Calculated properties

Task: estimate the r²SCAN result for In3TiZr2 (Cmmm, #65).
Answer: elastic constant C11 147 GPa, elastic constant C12 76.2 GPa, elastic constant C13 68.7 GPa, elastic constant C22 144 GPa, elastic constant C23 71.2 GPa and elastic constant C33 153 GPa

Task: estimate the r²SCAN result for LiBC4N4 (P-43m, #215).
Answer: elastic constant C11 33.8 GPa, elastic constant C12 28.1 GPa and elastic constant C44 8.7 GPa

Q: What does r²SCAN give for HfSrO3 (R-3, #148)?
A: The elastic constant C11 is 244 GPa, the elastic constant C12 is 125 GPa, the elastic constant C13 is 73.0 GPa, the elastic constant C33 is 164 GPa, the elastic constant C44 is 50.2 GPa and the elastic constant C14 is 7.8 GPa.

Task: estimate the r2SCAN+U result for V2O2F3 (P-1, #2).
Answer: elastic constant C45 -0.3 GPa, elastic constant C46 -5.5 GPa and elastic constant C56 2.2 GPa

Task: estimate the r²SCAN result for scheelite SrWO4 (I41/a).
Answer: elastic constant C11 125 GPa, elastic constant C12 62.6 GPa, elastic constant C13 45.3 GPa, elastic constant C33 109 GPa, elastic constant C44 34.9 GPa and elastic constant C66 46.4 GPa

Task: estimate the r²SCAN result for La21Mn8Sn7C12 (Fm-3m).
Answer: elastic constant C11 110 GPa, elastic constant C12 38.5 GPa and elastic constant C44 43.4 GPa

Task: estimate the r²SCAN result for Sr3P4O13 (P-1, #2).
Answer: elastic constant C11 126 GPa, elastic constant C12 39.1 GPa, elastic constant C13 44.4 GPa, elastic constant C22 93.8 GPa, elastic constant C23 42.1 GPa and elastic constant C33 103 GPa

Q: What does r²SCAN give for M-type TaGdO4?
A: The elastic constant C44 is 68.0 GPa, the elastic constant C55 is 85.7 GPa, the elastic constant C66 is 63.8 GPa, the elastic constant C15 is 14.8 GPa, the elastic constant C25 is -3.1 GPa and the elastic constant C35 is -22.6 GPa.

Q: What does r2SCAN+rVV10 give for C10H8CoN2S2 (C2/c, #15)?
A: The elastic constant C46 is 4.3 GPa.

Q: What does r2SCAN+rVV10 give for NaZn2(SO3)2(OH)·H2O (P-1, #2)?
A: The elastic constant C11 is 136 GPa, the elastic constant C12 is 40.6 GPa, the elastic constant C13 is 37.5 GPa, the elastic constant C22 is 71.2 GPa, the elastic constant C23 is 40.9 GPa and the elastic constant C33 is 85.3 GPa.

Task: estimate the r²SCAN result for Ti4InSnC2 (P-6m2).
Answer: elastic constant C11 294 GPa, elastic constant C12 79.2 GPa, elastic constant C13 64.5 GPa, elastic constant C33 272 GPa and elastic constant C44 97.9 GPa

Q: What does r²SCAN give for InNi2Lu2 (Cmmm, #65)?
A: The elastic constant C11 is 124 GPa, the elastic constant C12 is 76.6 GPa, the elastic constant C13 is 80.3 GPa, the elastic constant C22 is 158 GPa, the elastic constant C23 is 55.8 GPa and the elastic constant C33 is 123 GPa.